Simulation summary

[MACE-MPA-0 (machine-learned potential)] In3P2Sb in I-4m2: energy of formation = -0.17 eV/atom
[r2SCAN] Be₃MgO₄ in I4̄2m: lattice constant a = 4.032 Å, lattice constant c = 7.801 Å, density = 3.020 g/cm³, mean distance to the nearest neighbour = 1.694 Å